DFT results

| compound | case | method | isotropic ¹⁷O hyperfine constant A_iso [MHz] | anisotropic ¹⁷O hyperfine coupling constant b (A∥ = a + 2b) [MHz] | Voronoi spin population of the atom [electrons] |
|---|---|---|---|---|---|
| monoclinic HfO₂ | Ta–La complex (Ta_Hf–La_Hf), charge -1, spin 1/2, about C1 symmetry, nucleus: O with 1 Ta at 2.04 Å and 2 Hf at 2.08 to 2.13 Å, 2.04 Å from the atom with the most spin | DD-PBE0 on HSE06 geometries | 3.63 | -3.41 | 0.036 |